F₆GaLi₃ (C2/c) / DFT (r2SCAN) / conduction-band density-of-states effective mass: 0.73 m₀ / conduction band effective density of states Nc at 300 K: 1.6e+19 per cm³ / energy separation to the next conduction band: 0.95 eV / effective mass (holes): 42 m₀ / hole density-of-states effective mass: 18 m₀ / NV (300 K): 1.8e+21 per cm³
CsLaZn2Cl8 (R-3) / r2SCAN+rVV10 / conduction-band density-of-states effective mass: 39 m₀ / conduction band effective density of states Nc at 300 K: 6.1e+21 per cm³ / energy separation to the next conduction band: 0.01 eV / effective mass (holes): 9.5 m₀ / hole density-of-states effective mass: 13 m₀ / NV (300 K): 1.1e+21 per cm³
F₃Rh (Pnma) / DFT (r2SCAN) / conduction-band density-of-states effective mass: 7.4 m₀ / conduction band effective density of states Nc at 300 K: 5.1e+20 per cm³ / energy separation to the next conduction band: 0.00 eV / effective mass (holes): 3.3 m₀ / hole density-of-states effective mass: 3.2 m₀ / NV (300 K): 1.4e+20 per cm³
Cs4Rb2ZnFeO5 (Cm) / r2SCAN+U / conduction-band density-of-states effective mass: 0.45 m₀ / conduction band effective density of states Nc at 300 K: 7.5e+18 per cm³ / spacing of the two lowest conduction bands in the spin channel of the CBM: 0.75 eV / effective mass (holes): 41 m₀ / hole density-of-states effective mass: 15 m₀ / NV (300 K): 1.5e+21 per cm³
CuHfS₃Tl (Cmcm) / DFT (r2SCAN) / conduction-band density-of-states effective mass: 1.2 m₀ / conduction band effective density of states Nc at 300 K: 3.3e+19 per cm³ / energy separation to the next conduction band: 0.02 eV / effective mass (holes): 0.76 m₀ / hole density-of-states effective mass: 1.9 m₀ / NV (300 K): 6.7e+19 per cm³
Br₆Cs₂GaTi (Immm) / r2SCAN+U+rVV10 / conduction-band density-of-states effective mass: 5.5 m₀ / conduction band effective density of states Nc at 300 K: 3.2e+20 per cm³ / spacing of the two lowest conduction bands in the spin channel of the CBM: 0.07 eV / effective mass (holes): 5.6 m₀ / hole density-of-states effective mass: 5.8 m₀ / NV (300 K): 3.5e+20 per cm³
Al₄Cr₂Mn₃O₁₂ (C2/m) / r2SCAN+U / conduction-band density-of-states effective mass: 2.7 m₀ / conduction band effective density of states Nc at 300 K: 1.1e+20 per cm³ / spacing of the two lowest conduction bands in the spin channel of the CBM: 0.01 eV / effective mass (holes): 22 m₀ / hole density-of-states effective mass: 15 m₀ / NV (300 K): 1.5e+21 per cm³
C2H6N8O5 (P-1) / r2SCAN+rVV10 / conduction-band density-of-states effective mass: 8.0 m₀ / conduction band effective density of states Nc at 300 K: 5.6e+20 per cm³ / energy separation to the next conduction band: 0.05 eV / effective mass (holes): 27 m₀ / hole density-of-states effective mass: 19 m₀ / NV (300 K): 2.1e+21 per cm³
Ba2CdReO6 (Fm-3m) / DFT (r2SCAN) / conduction-band density-of-states effective mass: 5.2 m₀ / conduction band effective density of states Nc at 300 K: 3e+20 per cm³ / spacing of the two lowest conduction bands in the spin channel of the CBM: 0.07 eV / separation between Ec↑ and Ec↓: 0.26 eV / effective mass (holes): 5.6 m₀ / hole density-of-states effective mass: 11 m₀
CrLi₂O₁₄P₄V (P1) / r2SCAN+U / conduction-band density-of-states effective mass: 14 m₀ / conduction band effective density of states Nc at 300 K: 1.3e+21 per cm³ / spacing of the two lowest conduction bands in the spin channel of the CBM: 0.87 eV / separation between Ec↑ and Ec↓: 1.28 eV / effective mass (holes): 14 m₀ / hole density-of-states effective mass: 9.8 m₀
BaCuF₇Ni (C2) / r2SCAN+U / conduction-band density-of-states effective mass: 10 m₀ / conduction band effective density of states Nc at 300 K: 8.1e+20 per cm³ / spacing of the two lowest conduction bands in the spin channel of the CBM: 0.00 eV / effective mass (holes): 21 m₀ / hole density-of-states effective mass: 14 m₀ / NV (300 K): 1.3e+21 per cm³
As₂MgZn₂ (P3̄m1) / DFT (r2SCAN) / conduction-band density-of-states effective mass: 0.69 m₀ / conduction band effective density of states Nc at 300 K: 1.4e+19 per cm³ / energy separation to the next conduction band: 1.23 eV / effective mass (holes): 0.76 m₀ / hole density-of-states effective mass: 1.4 m₀ / NV (300 K): 4.2e+19 per cm³
CaLa₂N₄Th (I4/mmm) / DFT (r2SCAN) / conduction-band density-of-states effective mass: 0.48 m₀ / conduction band effective density of states Nc at 300 K: 8.3e+18 per cm³ / energy separation to the next conduction band: 1.67 eV / effective mass (holes): 0.66 m₀ / hole density-of-states effective mass: 2.1 m₀ / NV (300 K): 7.8e+19 per cm³
RbCdF3 (R-3c) / DFT (r2SCAN) / conduction-band density-of-states effective mass: 0.45 m₀ / conduction band effective density of states Nc at 300 K: 7.7e+18 per cm³ / energy separation to the next conduction band: 4.18 eV / effective mass (holes): 1.1 m₀ / hole density-of-states effective mass: 7.1 m₀ / NV (300 K): 4.8e+20 per cm³
InNbO₈Te₂ (Pca2₁) / DFT (r2SCAN) / conduction-band density-of-states effective mass: 2.0 m₀ / conduction band effective density of states Nc at 300 K: 7.4e+19 per cm³ / energy separation to the next conduction band: 0.04 eV / effective mass (holes): 2.1 m₀ / hole density-of-states effective mass: 2.8 m₀ / NV (300 K): 1.2e+20 per cm³
NH₄F·NH₃ (Pca2₁) / r2SCAN+rVV10 / conduction-band density-of-states effective mass: 0.56 m₀ / conduction band effective density of states Nc at 300 K: 1e+19 per cm³ / energy separation to the next conduction band: 2.06 eV / effective mass (holes): 14 m₀ / hole density-of-states effective mass: 14 m₀ / NV (300 K): 1.3e+21 per cm³